{"formula": "ordered Sr0.5Ca2.5Zn2", "sg": "P4/mmm, tetragonal", "xc": "r2SCAN", "ε2 at 0.5 eV excluding the intraband (Drude) term": 52, "ε2 at 0.75 eV excluding the intraband (Drude) term": 24, "ε2 at 1 eV excluding the intraband (Drude) term": 12, "ε2 at 1.25 eV excluding the intraband (Drude) term": 8.1, "ε2 at 1.5 eV excluding the intraband (Drude) term": 12, "ε2 at 2 eV excluding the intraband (Drude) term": 6.1}
{"formula": "Y2VMoSi2C", "sg": "Cm, monoclinic", "xc": "r2SCAN", "ε2 at 0.5 eV excluding the intraband (Drude) term": 34, "ε2 at 0.75 eV excluding the intraband (Drude) term": 30, "ε2 at 1 eV excluding the intraband (Drude) term": 24, "ε2 at 1.25 eV excluding the intraband (Drude) term": 24, "ε2 at 1.5 eV excluding the intraband (Drude) term": 21, "ε2 at 2 eV excluding the intraband (Drude) term": 21}
{"formula": "Ba2Ag6Ga3", "sg": "P-62m, hexagonal", "xc": "r2SCAN", "ε2 at 3 eV excluding the intraband (Drude) term": 6.3, "ε2 at 5 eV excluding the intraband (Drude) term": 5.0}
{"formula": "Cr5Pt3", "sg": "Cmmm, orthorhombic", "xc": "r2SCAN", "ε2 at 0.5 eV excluding the intraband (Drude) term": 42, "ε2 at 0.75 eV excluding the intraband (Drude) term": 42, "ε2 at 1 eV excluding the intraband (Drude) term": 41, "ε2 at 1.25 eV excluding the intraband (Drude) term": 34, "ε2 at 1.5 eV excluding the intraband (Drude) term": 27, "ε2 at 2 eV excluding the intraband (Drude) term": 22}
{"formula": "Ba2IrO4", "sg": "I4/mmm, tetragonal", "xc": "r2SCAN", "ε2 at 0.5 eV excluding the intraband (Drude) term": 0.11, "ε2 at 0.75 eV excluding the intraband (Drude) term": 0.01, "ε2 at 1 eV excluding the intraband (Drude) term": 0.00, "ε2 at 1.25 eV excluding the intraband (Drude) term": 0.04, "ε2 at 1.5 eV excluding the intraband (Drude) term": 0.13, "ε2 at 2 eV excluding the intraband (Drude) term": 0.46}
{"formula": "CaCu6Sn2", "sg": "P4/mmm, tetragonal", "xc": "r2SCAN", "ε2 at 0.5 eV excluding the intraband (Drude) term": 50, "ε2 at 0.75 eV excluding the intraband (Drude) term": 48, "ε2 at 1 eV excluding the intraband (Drude) term": 31, "ε2 at 1.25 eV excluding the intraband (Drude) term": 23, "ε2 at 1.5 eV excluding the intraband (Drude) term": 17, "ε2 at 2 eV excluding the intraband (Drude) term": 15}
{"formula": "Sr3Ir4Zn2", "sg": "C2/m, monoclinic", "xc": "r2SCAN", "ε2 at 0.5 eV excluding the intraband (Drude) term": 42, "ε2 at 0.75 eV excluding the intraband (Drude) term": 31, "ε2 at 1 eV excluding the intraband (Drude) term": 25, "ε2 at 1.25 eV excluding the intraband (Drude) term": 17, "ε2 at 1.5 eV excluding the intraband (Drude) term": 14, "ε2 at 2 eV excluding the intraband (Drude) term": 16}
{"formula": "Ca2Zn2Sn3", "sg": "Cmcm, orthorhombic", "xc": "r2SCAN", "ε2 at 3 eV excluding the intraband (Drude) term": 16, "ε2 at 5 eV excluding the intraband (Drude) term": 5.0}
{"formula": "HfTi4Sn", "sg": "P6/mmm, hexagonal", "xc": "r2SCAN", "ε2 at 3 eV excluding the intraband (Drude) term": 16, "ε2 at 5 eV excluding the intraband (Drude) term": 9.8}
{"formula": "Hf4GaC2Se", "sg": "P-6m2, hexagonal", "xc": "r2SCAN", "ε2 at 3 eV excluding the intraband (Drude) term": 9.4, "ε2 at 5 eV excluding the intraband (Drude) term": 9.2}
{"formula": "TaP", "sg": "I41md", "xc": "r2SCAN", "ε2 at 0.5 eV excluding the intraband (Drude) term": 39, "ε2 at 0.75 eV excluding the intraband (Drude) term": 28, "ε2 at 1 eV excluding the intraband (Drude) term": 29, "ε2 at 1.25 eV excluding the intraband (Drude) term": 27, "ε2 at 1.5 eV excluding the intraband (Drude) term": 19, "ε2 at 2 eV excluding the intraband (Drude) term": 18}
{"formula": "LaYAg2Sn2", "sg": "P3m1, trigonal", "xc": "r2SCAN", "ε2 at 3 eV excluding the intraband (Drude) term": 12, "ε2 at 5 eV excluding the intraband (Drude) term": 8.4}
{"formula": "La3Ru3Al", "sg": "Cmcm, orthorhombic", "xc": "r2SCAN", "ε2 at 3 eV excluding the intraband (Drude) term": 17, "ε2 at 5 eV excluding the intraband (Drude) term": 7.1}
{"formula": "BaSrCuGe2Si", "sg": "Fmmm, orthorhombic", "xc": "r2SCAN", "ε2 at 0.5 eV excluding the intraband (Drude) term": 19, "ε2 at 0.75 eV excluding the intraband (Drude) term": 19, "ε2 at 1 eV excluding the intraband (Drude) term": 9.5, "ε2 at 1.25 eV excluding the intraband (Drude) term": 8.9, "ε2 at 1.5 eV excluding the intraband (Drude) term": 13, "ε2 at 2 eV excluding the intraband (Drude) term": 15}
{"formula": "ZrTiAu2Ge4", "sg": "P4mm, tetragonal", "xc": "r2SCAN", "ε2 at 3 eV excluding the intraband (Drude) term": 18, "ε2 at 5 eV excluding the intraband (Drude) term": 9.6}
{"formula": "CaZn9Al2", "sg": "I41/amd, tetragonal", "xc": "r2SCAN", "ε2 at 3 eV excluding the intraband (Drude) term": 14, "ε2 at 5 eV excluding the intraband (Drude) term": 3.2}